First-principles data

Calculations on HfZrTiSiO₈ (Imm2) with HSE06 (remark: doubtful: it includes the strain energy of another functional's geometry) yield a HfZrTi₂O₈–HfZrSi₂O₈ mixing energy (Imm2 endmembers as reference) of 2.479 meV per atom.